Calculated properties

formula	symmetry	case	method	result
MgIn₂SnN₄	Pmn2₁, orthorhombic	(010)-oriented surface	r2SCAN+rVV10	ΔE_ads (molecularly adsorbed H₂O, this calculation's functional) -0.87 eV
NaCa7W8O31F	P1	-	r2SCANh	formation enthalpy -2.79 eV atom⁻¹
Hf2Cr2C3	C2/m	-	r2SCAN	bulk modulus 194 GPa
Pt4AgSn5	Cmcm	-	r2SCAN	net spin moment 0.00 μ_B/atom